First-principles data

crystal; case; theory; remark; result
H at the coincidence interface of Ru(0001) with N-terminated TiN(111); one solute atom per 1.01 nm², matched at 16:13 surface cells, rotated by 13.9°, TiN strained by 0.3% and 0.3%; RPBE; "not checked against measurements; an idealized interface, with no sites tried inside the TiN"; solute binding energy at the most stable site relative to an interstitial site in bulk Ru, negative if bound 0.08 eV
H at the coincidence interface of Ru(0001) with Ti(0001); one solute atom per 1.01 nm², matched at 16:13 surface cells, rotated by 13.9°, Ti strained by 2.2% and 2.2%; r²SCAN; "not checked against measurements; an idealized interface, with no sites tried inside the Ti"; solute binding energy at the most stable site relative to an interstitial site in bulk Ru, negative if bound -1.08 eV
Ru(0001)/bcc Ta(110) CSL heterointerface containing O; interfacial solute density of one atom per 0.76 nm², 6:5 surface cells in coincidence at 19.5°, tantalum layer strained by 0.2% and -1.8%; r²SCAN; "not checked against measurements; an idealized interface, with no sites tried inside the Ta"; solute binding energy at the most stable site relative to an interstitial site in bulk Ru, negative if bound -4.77 eV
B-doped (10-12)[1-210] symmetric tilt GB in hcp Ru; most energetically favourable interstice, solute density of one atom per 0.69 nm²; r²SCAN; this method missed its lab check; segregation energy from interstitial solution in bulk ruthenium (negative when the solute is bound) -0.96 eV
carbon segregated at the Ru(0001)∥N-terminated WC-type TaN(0001) coincidence interface; substitutional at the Ru site under greatest compression, 1.01 nm² per solute, 16:13 supercell matching, rotation 13.9°, in-plane strain in TaN of 2.2% and 2.2%; r²SCAN; "not checked against measurements; an idealized interface, with no sites tried inside the TaN"; segregation energy from interstitial solution in bulk ruthenium (negative when the solute is bound) 0.26 eV
N at the coincidence boundary between Ru (0001) and 3C-SiC (111) terminated by Si; solute coverage 1 atom per 0.76 nm², 4:3 coincidence cell, 30° rotation, SiC strained 1.4% and 1.4%; RPBE; "not checked against measurements; an idealized interface, with no sites tried inside the SiC"; solute binding energy at the most stable site relative to an interstitial site in bulk Ru, negative if bound -1.79 eV
H at the coincidence interface of Ru(0001) with β-Si3N4(0001); solute coverage 1 atom per 1.58 nm², 25:3 coincidence cell, 30° rotation, Si3N4 strained 2.6% and 2.6%; RPBE; "not checked against measurements; an idealized interface, with no sites tried inside the Si3N4"; solute binding energy at the most stable site relative to an interstitial site in bulk Ru, negative if bound -0.62 eV
N at the coincidence interface of Ru(0001) with two sheets of graphene; substituting on the most compressed Ru site, one solute atom per 0.82 nm², matched at 13:16 surface cells, rotated by 13.9°, graphene strained by -1% and -1%; r2SCAN+rVV10; "not checked against measurements; an idealized interface, with no sites tried inside the graphene"; segregation energy from interstitial solution in bulk ruthenium (negative when the solute is bound) -0.29 eV
interfacial B at coincident Ru(0001)/low-quartz SiO2(0001) (O-terminated); solute coverage 1 atom per 0.82 nm², 13:4 coincidence cell, 13.9° rotation, SiO2 strained -0.9% and -0.9%; RPBE; "not checked against measurements; an idealized interface, with no sites tried inside the SiO2"; solute binding energy at the most stable site relative to an interstitial site in bulk Ru, negative if bound -2.57 eV
B at the coincidence interface of Ru(0001) with Al-terminated α-Al2O3(0001); substituting for Ru 2.5 Å from the interface plane, one solute atom per 0.76 nm², matched at 3:1 surface cells, rotated by 30°, Al2O3 strained by -1.6% and -1.6%; r²SCAN; "not checked against measurements; an idealized interface, with no sites tried inside the Al2O3; the cell's two interfaces act on each other across the thin layer; a lower structure may exist"; segregation energy from interstitial solution in bulk ruthenium (negative when the solute is bound) 0.85 eV
N at the coincidence interface of Ru(0001) with N-terminated wurtzite AlN(000-1); solute in place of Ru, 1.9 Å away from the interface plane, areal density one solute per 0.76 nm², 4:3 cell matching, rotation angle 30°, AlN in-plane strains of 0.5% and 0.5%; r²SCAN; "not checked against measurements; an idealized interface, with no sites tried inside the AlN"; segregation energy from interstitial solution in bulk ruthenium (negative when the solute is bound) -0.21 eV